Formula & System & Theory & Remark & ¹⁴N A-tensor eigenvalue of smallest magnitude [MHz] & Intermediate-magnitude principal value of the ¹⁴N hyperfine tensor [MHz] & Largest-magnitude principal component of the nitrogen-14 hyperfine interaction [MHz] & Core contribution to A$_{iso}$(¹⁴N) [MHz] \\
\hline
hexagonal GaN & Pt atom occupying a Ga lattice site, charge +1, spin 1, about Cs symmetry, nucleus: N with 3 Ga at 1.95 to 1.96 Å and 1 Pt at 2.11 Å, 2.11 Å from the atom with the most spin & HSE06 hybrid DFT & the ground state is unsure & 9.89 & 13.5 & 32.0 & -8.46 \\
2H-AlN & defect pair of a Be atom occupying an Al lattice site and a Mg atom occupying an Al lattice site, charge 0, spin 1, about C1 symmetry, nucleus: N with 3 Al at 1.88 to 1.89 Å, with the most spin & HSE06 hybrid DFT & - & -6.93 & -6.97 & 46.3 & -17.5 \\